OFR2 predicts that Ni2P (Fm-3m) has a density of states within about 0.2 eV of the Fermi energy of 0.820 states/eV per atom and a mean carrier speed at the Fermi energy of 4.456 10⁵ m/s.
r²SCAN predicts that BaHfP$_2$ (R-3m, no. 166) has a density of 6.381 g/cm3, a mean nearest-neighbour (NN) spacing of 2.809 Å, an a-axis lattice constant of 3.965 Å, a cell length c of 21.66 Å and a ⟨d$_{NN}$⟩ (Hf site, 6-fold coordination) of 2.686 Å.